At the r2SCAN+SOC level, the (010) surface plane of SnCu2S3 (Imm2, No. 44) (17.1 Å film) shows an EA of 4.8 eV.
At the HSEsol+SOC level, the (010) surface of LuBiO4 (C2/c) (16.4 Å film) shows an EA of 6.0 eV.
According to HISS+SOC, the (010) surface of AgCdGaTe3 (Cm) (8.9 Å film) has an EA of 3.5 eV.
According to PBEsol+D3, the (11-20) surface plane of ZnHgCd3S5 (R3m, No. 160) (6.1 Å film) has an EA of 3.8 eV.
At the GGA-PBEsol level, the (110) surface plane of ordered Cd0.5Hg0.5Te (I-42d, No. 122) (9.2 Å film) shows an EA of 4.1 eV.
At the TASK level, the (001) surface plane of Ti2GeO6 (P4_2/mnm, No. 136) (8.8 Å film) shows an EA of 4.1 eV.
According to HSE06+D3, a free-standing 2D crystal of GaInSTe (P-3m1, No. 164) (2 layers) has an EA of 4.3 eV.
According to HSE, a film, in (100) orientation, of NbRb2O3F (about 10 Å thick) has an EA of 2.8 eV.
At the OFR2 level, the (010) surface plane of Cd3SSe2 (Cc, No. 9) (12.7 Å film) shows an EA of 4.4 eV.
At the SCAN+rVV10 level, the (11-20) surface plane of SnSrTeO6 (P312, No. 149) (10.7 Å film) shows an EA of 4.9 eV.
According to r2SCAN+D3(BJ)-ATM, the (010) surface plane of CdCu2SiS3Se (Cm, No. 8) (7.7 Å film) has an EA of 3.9 eV.
According to r²SCAN, the (010) surface plane of Zn2Cd3SeTe4 (Imm2, No. 44) (8.8 Å film) has an EA of 3.8 eV.